Simulation summary

| crystal | symmetry | theory | density [g/cm³] | energy above competing phases [meV/atom] | cohesive energy [eV/atom] |
|---|---|---|---|---|---|
| ordered GeTe0.25Se0.75 | R3m | r²SCAN+rVV10 | 5.56 | 65 | 3.49 |